First-principles data

GGA-PBE gives LaYAl2O6 (R32) (-0.5% biaxial strain in the (0001) plane) a lattice parameter a of 5.336 Å, a cell length c of 13.03 Å, a theoretical density of 5.857 g/cc, an average nearest-neighbor distance ⟨dNN⟩ of 1.997 Å, a minimum distance from Y to its nearest neighbors of 2.285 Å and a d_max from Y to its first coordination shell of 2.285 Å.